DFT results

amorphous InGaZnO4, O atom (neighbours Ga at 1.93 Å (which has 5 O), In at 2.22 Å (5 O), In at 2.27 Å (4 O), In at 2.34 Å (6 O); 2.65 Å from the defect) at an O vacancy (charge +1; the missing O was bonded to 1 In and 3 Zn; nearest metals Zn at 2.0 Å, In at 2.1 Å, Zn at 2.2 Å, Zn at 2.5 Å and Zn at 3.4 Å)
functional: r2SCAN
remark: a learned potential made the glass; it may ionize in a larger cell; this form is never the stable one in HSE06
s-projected atomic spin population (PAW sphere): 0.009 electrons
p spin population ρp inside the atom's PAW sphere: 0.047 electrons